Calculated properties

orthorhombic BaAg$_{2}$(011) with a cubic Ir(111) overlayer by r2SCAN+rVV10 -> separation work 2.37 J/m², d$_{min}$ (film–substrate) 2.75 Å, contact potential V$_{c}$ 3.27 eV